Calculated properties

Calculations on SnCdTe2 (R-3m) (on the lattice of SnZnTe2) with GGA-PBEsol yield a mean nearest-neighbour distance of 2.958 Å and an average of the 6 shortest interatomic distances from the Cd site of 2.935 Å.
Calculations on indium monoantimonide (InSb) (F-43m) (at the lattice parameters of GaSb) with r²SCAN yield a mean nearest-neighbour distance of 2.656 Å and an average of the 4 shortest interatomic distances from the In site of 2.656 Å.
Calculations on SnGeSe2 (Pmn21) (+3.6% biaxial strain in the (010) plane, other dimensions held) with rev-vdW-DF2 yield a mean nearest-neighbour distance of 2.678 Å, a shortest Se–X distance (X in the first shell) of 2.575 Å and a maximum distance from Se to its first-shell neighbors of 2.827 Å.
Calculations on a freestanding sheet of Bi3P4 with LDA yield a mean nearest-neighbour distance of 2.729 Å, a z_max − z_min of the atomic positions of 10.17 Å, a lattice parameter along the a axis of 3.890 Å and a mean first-shell distance at the P site of 2.818 Å.
With rev-vdW-DF2, we obtain for iron monoselenide (FeSe) (P4/nmm) (at the lattice parameters of FeS) a mean nearest-neighbour distance of 2.273 Å and an average of the 4 shortest interatomic distances from the Se site of 2.273 Å.
Calculations on GaAlNSb (R3m) (at the lattice parameters of GaAlNAs) with GGA-PBE yield a mean nearest-neighbour distance of 2.064 Å and an average of the 4 shortest interatomic distances from the Sb site of 2.520 Å.
Calculations on tetragonal dimolybdenum nitride ((001) plane strained biaxially by +2.4%, remaining dimensions unchanged) with GGA-PBEsol yield a mean nearest-neighbour distance of 2.076 Å, a shortest Mo–X distance (X in the first shell) of 2.076 Å and a maximum distance from Mo to its first-shell neighbors of 2.160 Å.
Calculations on MgCdSn2O6 (R3) (+2% uniaxial strain along [1-100], other dimensions held) with GGA-PBEsol yield a mean nearest-neighbour distance of 2.082 Å, a shortest Sn–X distance (X in the first shell) of 2.054 Å and a maximum distance from Sn to its first-shell neighbors of 2.148 Å.
Calculations on copper difluoride (CuF2) (P4_2/mnm) ((001) plane strained biaxially by +2.4%, remaining dimensions unchanged) with GGA-PBEsol yield a mean nearest-neighbour distance of 2.009 Å, a shortest F–X distance (X in the first shell) of 2.009 Å and a maximum distance from F to its first-shell neighbors of 2.091 Å.
Calculations on TiNbAlC (P-3m1) (-4.5% axial strain along [0001] at fixed cross-section) with r²SCAN yield a mean nearest-neighbour distance of 2.286 Å, a shortest C–X distance (X in the first shell) of 2.088 Å and a maximum distance from C to its first-shell neighbors of 2.179 Å.
Calculations on MgZnO2 (R-3m) (+1.2% shear strain between [11-20] and [1-100]) with GGA-PBE yield a mean nearest-neighbour distance of 2.131 Å, a shortest Mg–X distance (X in the first shell) of 2.114 Å and a maximum distance from Mg to its first-shell neighbors of 2.147 Å.
With GGA-PBEsol, we obtain for a freestanding sheet of TiSSe (at the lattice parameters of MoSSe) a mean nearest-neighbour distance of 2.421 Å, a z_max − z_min of the atomic positions of 3.212 Å and an average of the 6 shortest interatomic distances from the Ti site of 2.452 Å.
Calculations on CuInW2O8 (P2) (+2% uniaxial strain along [001], other dimensions held) with GGA-PBEsol yield a mean nearest-neighbour distance of 1.906 Å, a shortest Cu–X distance (X in the first shell) of 2.079 Å and a maximum distance from Cu to its first-shell neighbors of 2.360 Å.
With GGA-PBEsol, we obtain for NbRu4MoC6 (P-6m2) (+4.5% axial strain along [0001] at fixed cross-section) a mean nearest-neighbour distance of 2.173 Å, a shortest Ru–X distance (X in the first shell) of 2.149 Å and a maximum distance from Ru to its first-shell neighbors of 2.229 Å.
With GGA-PBEsol, we obtain for NaLaTa2O6 (P4/mmm) (+2% biaxial strain in the (110) plane, other dimensions held) a mean nearest-neighbour distance of 2.181 Å, a shortest Na–X distance (X in the first shell) of 2.832 Å and a maximum distance from Na to its first-shell neighbors of 2.956 Å.
Calculations on LaHO2 (P2_1/m) ((001) plane strained biaxially by -4.5%, remaining dimensions unchanged) with r²SCAN yield a mean nearest-neighbour distance of 1.647 Å, a shortest H–X distance (X in the first shell) of 0.965 Å and a maximum distance from H to its first-shell neighbors of 0.965 Å.
With rev-vdW-DF2, we obtain for ZrGeSn2S4Se4 (P3m1) (at the lattice parameters of HfZrSn2S4Se4) a mean nearest-neighbour distance of 2.638 Å and an average of the 6 shortest interatomic distances from the Ge site of 2.537 Å.
Calculations on a sheet of Ge2MoCrSe6 with GGA-PBE (remark: not the ground state) yield a mean nearest-neighbour distance of 2.450 Å, a z_max − z_min of the atomic positions of 3.293 Å, a lattice parameter along the a axis of 6.446 Å and an average of the 3 shortest interatomic distances from the Se site of 2.557 Å.
With PBE+D3(BJ), we obtain for ScB5N6 (P-6m2) (at the lattice parameters of AlB5N6) a mean nearest-neighbour distance of 1.525 Å and an average of the 3 shortest interatomic distances from the Sc site of 1.525 Å.
With GGA-PBEsol, we obtain for HfZrSi2O8 (I-4) (at the lattice parameters of HfZrGe2O8) a mean nearest-neighbour distance of 1.769 Å and an average of the 4 shortest interatomic distances from the Si site of 1.686 Å.
With GGA-PBEsol, we obtain for K4PbI6 (Pbam) (+3% axial strain along [001] at fixed cross-section) a mean nearest-neighbour distance of 3.364 Å, a shortest Pb–X distance (X in the first shell) of 3.217 Å and a maximum distance from Pb to its first-shell neighbors of 3.229 Å.
With GGA-PBEsol, we obtain for copper silver sulfide (AgCuS) (Cmcm) ((100) plane strained biaxially by +2.25%, remaining dimensions unchanged) a mean nearest-neighbour distance of 2.314 Å, a shortest Ag–X distance (X in the first shell) of 2.412 Å and a maximum distance from Ag to its first-shell neighbors of 2.412 Å.
With GGA-PBE, we obtain for WTiO4 (I-4m2) ((001) plane strained biaxially by +2%, remaining dimensions unchanged) a mean nearest-neighbour distance of 2.008 Å, a shortest W–X distance (X in the first shell) of 2.006 Å and a maximum distance from W to its first-shell neighbors of 2.038 Å.
Calculations on hafnium titanate (HfTiO4) (P4/nbm) ((001) plane strained biaxially by -2.4%, remaining dimensions unchanged) with GGA-PBEsol yield a mean nearest-neighbour distance of 1.901 Å, a shortest Ti–X distance (X in the first shell) of 1.854 Å and a maximum distance from Ti to its first-shell neighbors of 1.854 Å.